the removal of one fluorine atom from an isolated SiFBr$_2$I molecule to leave SiBr$_2$I was studied in ωB97M-V//ωB97X-D3(BJ) (remark: not checked against measurements), where its bond dissociation energy (BDE) at 0 K equals 6.34 eV.

Within B2GP-PLYP-D3(BJ)//ωB97X-D3(BJ), the gas-phase dissociation HfCp2(NH2)2 → HfCp(NH2)2 + Cp (remark: not checked against measurements) is found to have a bond dissociation energy (BDE) at 0 K of 4.14 eV.

the removal of one oxygen atom from an isolated SOF$_2$ molecule to leave SF$_2$ was studied in PBE0-D3(BJ)//ωB97X-D3(BJ) (remark: not checked against measurements), where its bond dissociation energy (BDE) at 0 K equals 5.52 eV.

Within ωB97M-V//ωB97X-D3(BJ), RuBr$_2$(CO)$_3$ → RuBr$_2$(CO)$_2$ + CO (gas phase) (remark: not checked against measurements) is found to have a bond dissociation energy (BDE) at 0 K of 1.21 eV.

C$_2$F$_5$CH$_2$OH → C$_2$F$_5$ + CH$_2$OH (gas phase) (parent molecule: 2,2,3,3,3-pentafluoro-1-propanol) was studied in ωB97M-V//ωB97X-D3(BJ) (remark: not checked against measurements), where its bond dissociation energy (BDE) at 0 K equals 3.95 eV.

the gas-phase dissociation La(iPrCp)3 → La(iPrCp)2 + iPrCp was studied in ωB97M-V//ωB97X-D3(BJ) (remark: not checked against measurements), where its bond dissociation energy (BDE) at 0 K equals 4.49 eV.

Within ωB97M-V//ωB97X-D3(BJ), the gas-phase dissociation Hdmpd → CH3C(CH)CH3 + CH3CCH2 (parent molecule: 2,4-dimethyl-1,3-pentadiene) (remark: not checked against measurements) is found to have a bond dissociation energy (BDE) at 0 K of 4.72 eV.

the gas-phase dissociation Ir(MeCp)(CO)2 → Ir(MeCp)(CO) + CO was studied in PBE0-D3(BJ)//ωB97X-D3(BJ) (remark: not checked against measurements; a ground state's spin is unsure), where its bond dissociation energy (BDE) at 0 K equals 3.08 eV.

Within B2GP-PLYP-D3(BJ)//ωB97X-D3(BJ), the gas-phase dissociation MoMeCl3 → MoMeCl2 + Cl (remark: not checked against measurements) is found to have a bond dissociation energy (BDE) at 0 K of 3.84 eV.

the gas-phase dissociation Ru(MeCp)(NH2) → Ru(MeCp) + NH2 was studied in r2SCAN-D4//ωB97X-D3(BJ) (remark: not checked against measurements), where its bond dissociation energy (BDE) at 0 K equals 4.01 eV.

the gas-phase dissociation BMe(NMe3) → BMe + NMe3 was studied in B2GP-PLYP-D3(BJ)//ωB97X-D3(BJ) (remark: not checked against measurements), where its bond dissociation energy (BDE) at 0 K equals 0.54 eV.

the gas-phase dissociation TaOCl2 → TaOCl + Cl was studied in ωB97M-V//ωB97X-D3(BJ) (remark: not checked against measurements; a ground state's spin is unsure; spin-contaminated; lacks the spin-orbit correction), where its bond dissociation energy (BDE) at 0 K equals 5.34 eV.

Within ωB97M-V//ωB97X-D3(BJ), the removal of one bromine atom from an isolated AsF$_2$Br molecule to leave AsF$_2$ (remark: not checked against measurements) is found to have a bond dissociation energy (BDE) at 0 K of 2.77 eV.

Within B2GP-PLYP-D3(BJ)//ωB97X-D3(BJ), FeH(CO)$_4$ → FeH(CO)$_3$ + CO (gas phase) (remark: not checked against measurements) is found to have a bond dissociation energy (BDE) at 0 K of 1.99 eV.

Within PBE0-D3(BJ)//ωB97X-D3(BJ), the removal of one chlorine atom from an isolated SeCl$_3$ molecule to leave SeCl$_2$ (remark: not checked against measurements) is found to have a bond dissociation energy (BDE) at 0 K of 1.29 eV.

the removal of one chlorine atom from an isolated CoH$_2$Cl molecule to leave CoH$_2$ was studied in B2GP-PLYP-D3(BJ)//ωB97X-D3(BJ) (remark: not checked against measurements; a ground state's spin is unsure; a species has a lower, rearranged form), where its bond dissociation energy (BDE) at 0 K equals 2.48 eV.

Within B2GP-PLYP-D3(BJ)//ωB97X-D3(BJ), the gas-phase dissociation HfCp2Br2 → HfCpBr2 + Cp (remark: not checked against measurements) is found to have a bond dissociation energy (BDE) at 0 K of 4.21 eV.

Within r2SCAN-D4//ωB97X-D3(BJ), the removal of one chlorine atom from an isolated SO$_2$Cl molecule to leave SO$_2$ (remark: not checked against measurements) is found to have a bond dissociation energy (BDE) at 0 K of 0.88 eV.

Within PBE0-D3(BJ)//ωB97X-D3(BJ), the gas-phase dissociation ZnEt2(OMe2) → ZnEt(OMe2) + C2H5 (remark: not checked against measurements) is found to have a bond dissociation energy (BDE) at 0 K of 2.75 eV.

Within B2GP-PLYP-D3(BJ)//ωB97X-D3(BJ), the gas-phase dissociation SnH3Me → SnH3 + CH3 (remark: not checked against measurements) is found to have a bond dissociation energy (BDE) at 0 K of 2.88 eV.

Ru(CO)$_2$(N$_2$) → Ru(CO)(N$_2$) + CO (gas phase) was studied in CCSD(T)//ωB97X-D3(BJ) (remark: not checked against measurements), where its bond dissociation energy (BDE) at 0 K equals 1.92 eV.

Within r2SCAN-D4//ωB97X-D3(BJ), the gas-phase dissociation Cu(OEt) → Cu + OEt (remark: not checked against measurements; a structure keeps a stray imaginary mode) is found to have a bond dissociation energy (BDE) at 0 K of 2.48 eV.

Within ωB97M-V//ωB97X-D3(BJ), the gas-phase dissociation Se(OEt)2 → Se(OEt) + OEt (remark: not checked against measurements; a structure keeps a stray imaginary mode) is found to have a bond dissociation energy (BDE) at 0 K of 2.34 eV.

Within B2GP-PLYP-D3(BJ)//ωB97X-D3(BJ), the removal of one bromine atom from an isolated AlBr$_2$I molecule to leave AlBrI (remark: not checked against measurements) is found to have a bond dissociation energy (BDE) at 0 K of 4.10 eV.

Within CCSD(T)//ωB97X-D3(BJ), Mo(CO)(NH$_3$) → Mo(CO) + NH$_3$ (gas phase) (remark: not checked against measurements) is found to have a bond dissociation energy (BDE) at 0 K of 1.18 eV.

Within PBE0-D3(BJ)//ωB97X-D3(BJ), the removal of one oxygen atom from an isolated MoO$_2$F$_2$ molecule to leave MoOF$_2$ (remark: not checked against measurements) is found to have a bond dissociation energy (BDE) at 0 K of 6.14 eV.

Within r2SCAN-D4//ωB97X-D3(BJ), the removal of one hydrogen atom from an isolated SnH$_3$Br molecule to leave SnH$_2$Br (remark: not checked against measurements) is found to have a bond dissociation energy (BDE) at 0 K of 2.99 eV.

Within B2GP-PLYP-D3(BJ)//ωB97X-D3(BJ), CuCl(C$_2$H$_4$) → CuCl + C$_2$H$_4$ (gas phase) (remark: not checked against measurements) is found to have a bond dissociation energy (BDE) at 0 K of 1.76 eV.

Within ωB97M-V//ωB97X-D3(BJ), the gas-phase dissociation GeH2(OMe2) → GeH2 + Me2O (remark: not checked against measurements) is found to have a bond dissociation energy (BDE) at 0 K of 0.68 eV.

Within ωB97M-V//ωB97X-D3(BJ), the gas-phase dissociation GaMe3(C2H4) → GaMe2(C2H4) + CH3 (remark: not checked against measurements) is found to have a bond dissociation energy (BDE) at 0 K of 2.76 eV.

the gas-phase dissociation SeMe(NHMe) → Se(NHMe) + CH3 was studied in PBE0-D3(BJ)//ωB97X-D3(BJ) (remark: not checked against measurements), where its bond dissociation energy (BDE) at 0 K equals 2.22 eV.

Within CCSD(T)//ωB97X-D3(BJ), In(O$_2$CH)$_2$ → In(O$_2$CH) + O$_2$CH (gas phase) (remark: not checked against measurements) is found to have a bond dissociation energy (BDE) at 0 K of 2.28 eV.